Q: What does GGA-PBEsol give for a neutral missing Ge atom in Ge2LuO7Y (space group C2) (cell size N_atoms = 33)?
A: The total magnetization of the cell is 4 Bohr magnetons and the largest atomic spin magnetic moment is 0.923 Bohr magnetons.